Calculated properties

Compound & Symmetry & Case & Functional & Remark & Result \\
\hline
hexagonal Ti (titanium) & P6₃/mmc & randomly distributed H interstitials, 3.1 defects per 100 lattice sites & DFT (PBEsol) & - & typical distance from H to the nearest H 4.86 Å; typical distance from H to the nearest Ti 2.05 Å; typical distance from Ti to the nearest Ti 2.83 Å \\
hexagonal Ru (ruthenium) & P6₃/mmc & randomly distributed H interstitials, 3.1 defects per 100 lattice sites & DFT (PBEsol) & - & typical distance from H to the nearest H 4.64 Å; typical distance from H to the nearest Ru 1.92 Å; typical distance from Ru to the nearest Ru 2.62 Å \\
TiC & Fm-3m & randomly placed H atoms on C sites, 2.9 per 100 lattice sites, or 6% of the C sites & DFT (PBEsol) & - & typical distance from H to the nearest H 4.50 Å; typical distance from H to the nearest C 2.99 Å; typical distance from H to the nearest Ti 2.21 Å; typical distance from C to the nearest C 3.02 Å; typical distance from C to the nearest Ti 2.12 Å; typical distance from Ti to the nearest Ti 2.98 Å \\
cubic NiAl (nickel monoaluminide) & Pm-3m & randomly distributed H interstitials, 6.1 defects per 100 lattice sites & DFT (PBEsol) & - & typical distance from H to the nearest H 3.72 Å; typical distance from H to the nearest Al 2.05 Å; typical distance from H to the nearest Ni 1.58 Å; typical distance from Al to the nearest Al 2.83 Å; typical distance from Al to the nearest Ni 2.44 Å; typical distance from Ni to the nearest Ni 2.84 Å \\
tetragonal MoSi₂ (molybdenum disilicide) & I4/mmm & randomly distributed H interstitials, 12.2 defects per 100 lattice sites & DFT (PBEsol) & - & typical distance from H to the nearest H 2.87 Å; typical distance from H to the nearest Mo 1.85 Å; typical distance from H to the nearest Si 1.80 Å; typical distance from Mo to the nearest Mo 3.21 Å; typical distance from Mo to the nearest Si 2.56 Å; typical distance from Si to the nearest Si 2.55 Å \\
cubic Cu (copper) & Fm-3m & randomly distributed H interstitials, 5.8 defects per 100 lattice sites & DFT (PBEsol) & - & typical distance from H to the nearest H 3.06 Å; typical distance from H to the nearest Cu 1.81 Å; typical distance from Cu to the nearest Cu 2.50 Å \\
cubic Ta (tantalum) & Im-3m & randomly distributed H interstitials, 6.0 defects per 100 lattice sites & DFT (PBEsol) & - & typical distance from H to the nearest H 3.95 Å; typical distance from H to the nearest Ta 1.90 Å; typical distance from Ta to the nearest Ta 2.81 Å \\
tetragonal W₂N (ditungsten nitride) & I4₁/amd & H randomly substituted for N, concentration 36% on the nitrogen sublattice, 12.0 per 100 sites overall & DFT (PBEsol) & - & typical distance from H to the nearest H 2.81 Å; typical distance from H to the nearest N 2.91 Å; typical distance from H to the nearest W 2.01 Å; typical distance from N to the nearest N 2.81 Å; typical distance from N to the nearest W 2.08 Å; typical distance from W to the nearest W 2.74 Å \\
cubic RhAl (rhodium aluminide) & Pm-3m & randomly distributed H interstitials, 11.8 defects per 100 lattice sites & DFT (PBEsol) & - & typical distance from H to the nearest H 2.87 Å; typical distance from H to the nearest Al 2.08 Å; typical distance from H to the nearest Rh 1.67 Å; typical distance from Al to the nearest Al 2.93 Å; typical distance from Al to the nearest Rh 2.53 Å; typical distance from Rh to the nearest Rh 2.93 Å \\
cubic IrAl & Pm-3m & randomly distributed H interstitials, 6.1 defects per 100 lattice sites & DFT (PBEsol) & a cell changed shape, which a film might not allow; not fully relaxed & typical distance from H to the nearest H 2.80 Å; typical distance from H to the nearest Al 2.05 Å; typical distance from H to the nearest Ir 1.70 Å; typical distance from Al to the nearest Al 2.93 Å; typical distance from Al to the nearest Ir 2.56 Å; typical distance from Ir to the nearest Ir 2.94 Å \\